Calculations on orthorhombic ordered MgHf₁.₅Zr₀.₅In (space group #69) with MS0 (remark: doubtful: it includes the strain energy of another functional's geometry) yield an energy of mixing from MgZr2In and MgHf2In in the P4/mmm structure of -1.214 meV/atom.